First-principles data

| compound | theory | remark | dTS(ad–Se), shortest, lowest-barrier hop [Å] | zTS − z_top(clean) for the lowest-barrier hop [Å] | q_Bader(TS), lowest-barrier hop [e] | Hirshfeld spin moment (absolute value) of the diffusing adatom at the top of the lowest hopping barrier [μB] |
|---|---|---|---|---|---|---|
| Si_1 on monolayer MoSe₂ | r2SCAN+rVV10 | functionals disagree on its spin | 2.48 | 1.92 | 0.51 | 0.85 |